Computed values

compound	system	functional	remark	result
unsupported 6-cation-layer (010) slab cleaved from ferroelectric o-Hf0.5Zr0.5O2 (Pca21)	polar axis c, Hf and Zr in alternate planes, with 1 × (O replaced by 2 F) on each face per 27 Å² cell	r2SCAN+rVV10	not checked against measurements	average bond length of surface F bonded to 1 cation 1.91 Å; average net Bader charge of F with 1 cation neighbor at the surface -0.69 e; average bond length d_avg of surface F coordinated to 2 metal atoms 2.10 Å; average Bader charge of 2-fold coordinated surface F -0.74 e; average bond length d_avg of surface O coordinated to 2 metal atoms 1.97 Å; average Bader charge of 2-fold coordinated surface O -1.19 e
substrate-free HfO2 film 8 cation layers thick, cut parallel to the (011) plane of the monoclinic P21/c crystal	with 1 HF taken up on each face per 37 Å² cell	r2SCAN+rVV10	not checked against measurements	average bond length of surface F bonded to 1 cation 1.92 Å; average net Bader charge of F with 1 cation neighbor at the surface -0.71 e; average bond length d_avg of surface O coordinated to 3 metal atoms 2.10 Å; average Bader charge of 3-fold coordinated surface O -1.31 e; average M–OH bond length for surface OH coordinated to 2 cations 2.17 Å; average Bader charge of surface OH bonded to 2 cations -0.67 e